Calculated properties

HSE06 predicts that a N substitutional on O paired with a W substitutional on Hf (NO–WHf) in HfZrO$_{4}$ (Pc, no. 7) (polar orthorhombic phase, Hf and Zr in alternate (001) planes, charge -1, spin 1, on the O site with 2 Hf and 2 Zr at a mean 2.19 Å, about C1 symmetry, nucleus: W with 1 N at 2.05 Å and 6 O at 2.06 to 2.30 Å, part of the defect and with the most spin) (remark: transition-metal guests' couplings missed their lab check; much of the isotropic part may be the PAW potential's error; the PAW potential made test molecules' isotropic parts too large; the orbital term is left out, and may be large; the isotropic part lacks core polarization; in a test radical the isotropic part was over 25% off the all-electron value) has an isotropic component of the ¹⁸³W hyperfine interaction of -181 MHz. DD-PBE0 on HSE06 geometries predicts that a La substitutional on Hf paired with a W substitutional on Hf (LaHf–WHf) in m-HfO$_{2}$ (charge 0, spin 1/2, about C1 symmetry, nucleus: W with 7 O at 1.92 to 2.23 Å, part of the defect and with the most spin) (remark: transition-metal guests' couplings missed their lab check; much of the isotropic part may be the PAW potential's error; the PAW potential made test molecules' isotropic parts too large; the orbital term is left out, and may be large; the isotropic part lacks core polarization) has an isotropic component of the ¹⁸³W hyperfine interaction of -197 MHz.